Calculated properties

cesium thallium bromide (CsTlBr3) (Fm-3m, #225)
functional: r²SCAN+rVV10
calculated density: 4.97 g/cm³
energy above the convex hull of competing phases: 23 meV per atom
cohesive energy per atom: 2.79 eV atom⁻¹

platinum boride (Pt3B2) (R-3c, #167)
functional: r²SCAN
calculated density: 16.41 g/cm³
energy above the convex hull of competing phases: 10 meV per atom
cohesive energy per atom: 6.13 eV atom⁻¹
total DOS at the Fermi energy: 0.13 per eV per atom